Calculated properties

At the RPA@r2SCAN level, RhPt in R-3m shows a heat of formation of -0.01 eV per atom.

According to RPA@r2SCAN, TaAlRu4 in F-43m, #216 has a heat of formation of 0.04 eV per atom.

At the r2SCAN level, ScNiCuZn in F-43m, #216 shows a heat of formation of -0.32 eV per atom.

According to r2SCAN, Li2RuBr6 in R-3, #148 (remark: doubtful: it includes the strain energy of another functional's geometry) has a heat of formation of -1.10 eV per atom.